## MoGe2 (molybdenum germanide) (space group P6_222, #180)
SCAN results
remark: doubtful: the gap is so narrow that the bands may be crossed or inverted
calculated direct gap Eg,dir: 0.469 eV

## BaLaAuTe3 (barium lanthanum gold telluride) (space group Cmcm, #63)
TASK results
calculated direct gap Eg,dir: 1.935 eV

## GeCN2 (space group P63/mmc)
HSE06 hybrid DFT results
calculated direct gap Eg,dir: 1.927 eV

## scheelite-type NaO4I, +0.5% biaxial strain parallel to (001)
HSE06@PBE results
calculated direct gap Eg,dir: 3.982 eV